Computed values

F4LiY [P4/nbm]
functional: an optimally tuned hybrid (PBE-based, with a spin-orbit correction)
excess of the minimum direct energy gap over E_g as predicted by the optimally tuned hybrid: 0.00 eV

rhombohedral LaAlO3 [R-3c]
functional: an optimally tuned hybrid (PBE-based, with a spin-orbit correction)
excess of the minimum direct energy gap over E_g as predicted by the optimally tuned hybrid: 0.02 eV